Computed values

LuCl₂Br (C2/m, #12) | rev-vdW-DF2 | atomic volume: 29.8 A^3/atom
B1 InSe, Be_In defect, 1 in every 16 substituted | SCAN+rVV10 (remark: doubtful: it includes the strain energy of another functional's geometry) | substitution energy: 0.28 eV
FeCo₈ (I4/mmm, #139) | HSE06 | mean density of states in a window of roughly ±0.2 eV centred on E_F: 0.269 states/eV per atom | spin polarization near the Fermi level: -29.22 % | maximum spin magnetic moment on a single atom: 3.266 μB
Ba₂CaMg₃ (P4/mmm, #123), Sr_Ca defect, 1 in every 4 substituted | r2SCAN | a-axis lattice constant: 4.271 Å | unit cell dimension c: 12.72 Å | average distance from the dopant site to its 8 nearest neighbors: 3.582 Å | volume change per atom: 1.379 %
Ca₂SnGeSe₄ (P2/m, #10), V_Se⁰ defect (next to 3 Ca, 2 Ge and 1 Sn), supercell of 32 atoms | r2SCAN+rVV10 | theoretical maximum bandgap in the neighbourhood of the Fermi energy: 0.821 eV | theoretical E_LUMO − E_HOMO: 0.821 eV
orthorhombic perovskite MgTiO₃ | optPBE-vdW | electron effective mass m*: 0.93 m₀
Ca4PdAu2Ag (R-3m), neutral Au vacancy, 32-atom cell, from the pure elements | PET-MAD-S 1.6 (machine-learned potential) | defect formation enthalpy ΔH_f: 1.74 eV
BaAu₄As₂ (C2/m, #12) | OFR2 | mean density of states in a window of roughly ±0.2 eV centred on E_F: 0.276 states/eV per atom
LaAu₂Ag₂(100) surface (I4/mmm, #139), 4.0 Å thick layer | HISS | theoretical band gap: 0.00 eV
Co₅Pd₂Ni (R3m, #160), Al_Co defect (site 2 of 5), 5% Al substitution | PBEsol | mean density of states in a window of roughly ±0.4 eV centred on E_F: 1.121 states/eV per atom | spin polarization near the Fermi level: -63.70 % | maximum spin magnetic moment on a single atom: 1.818 μB
VSn (I4/mmm), (001) surface, 14.8 Å film | BEEF-vdW | theoretical band gap: 0.00 eV
HfZr₄CN₄ (I4mm, #107), Nb_Zr defect (site 3 of 4), 1 in every 20 substituted | HSE06 | mean density of states in a window of roughly ±0.4 eV centred on E_F: 0.232 states/eV per atom